Simulation summary

- ordered Mg$_{0.25}$Cd$_{0.75}$Te [P-43m]: DFT-PBEsol formation energy from the elements -0.5 eV per atom
- BaVNiP$_{2}$ [I-4m2]: DFT (LDA) formation energy from the elements -0.9 eV per atom